compound & symmetry & system & theory & result \\
\hline
SnLa2TiO6 & R-3, no. 148 & on the lattice of ZnLa2TiO6 & DFT (r2SCAN) & average distance from each atom to its closest neighbor 2.012 Å; average nearest-neighbor distance at the 6-coordinate Sn site 2.197 Å \\
Sb2Se & P4/nmm & - & PBE+D3(BJ) & density of states N(E) averaged over approximately E_F ± 0.2 eV 0.426 states/eV per atom; C11 100.9 GPa; C12 25.21 GPa; C13 20.98 GPa; C33 36.35 GPa; C44 -4.47 GPa \\